| Compound | Case | Method | Summed spin population Σρ(B) [electrons] | Summed spin population Σρ(Cr) [electrons] | Summed spin population Σρ(N) [electrons] |
|---|---|---|---|---|---|
| zincblende BN | point defect Cr_B, q = 0, S = 3/2, approximately C_2v symmetry | r²SCAN on HSE06 geometries | 0.21 | 2.57 | 0.22 |